{"compound": "hafnium zirconium oxide HfZrO4", "space_group": "No. 7", "system": "pair made of O-site F and an interstitial H atom, polar orthorhombic phase, Hf and Zr in alternate (001) planes, charge -1, spin 1/2, on the O site with 1 Hf and 2 Zr at a mean 2.11 Å, about C1 symmetry, nucleus: Zr with 1 H at 2.04 Å, 6 O at 2.06 to 2.55 Å and 1 F at 2.50 Å, 3.51 Å from the atom with the most spin", "method": "DD-PBE0 on HSE06 geometries", "remark": "hardly checked against measurements for such a metal; this charge is never the stable one; the orbital term is left out, and may be large; the isotropic part lacks core polarization", "anisotropic component (A∥ − A_iso)/2 of the ⁹¹Zr hyperfine tensor [MHz]": -7.58}
{"compound": "gas-phase reaction RuCl2(CO)3 → RuCl(CO)3 + Cl", "method": "rev-vdW-DF2//PBE0-D3(BJ)", "remark": "not checked against measurements", "298 K enthalpy of reaction [kJ mol⁻¹]": 327.5}